Calculated properties

crystal	space group	method	remark	energy relative to the F-43m order [meV/atom]
ordered In0.5Al0.5Sb	Ima2, #46	HSE06	doubtful: it includes the strain energy of another functional's geometry	-4.042